[r²SCAN+rVV10] Tl2HgSnSe4 in I-42m: ΔE_f = -0.44 eV/atom
[DFT-r2SCAN] GaRhO₃ in P6₃/mmc, hexagonal: ρ_calc = 7.05 g/cm^3, cohesive energy = 4.86 eV/atom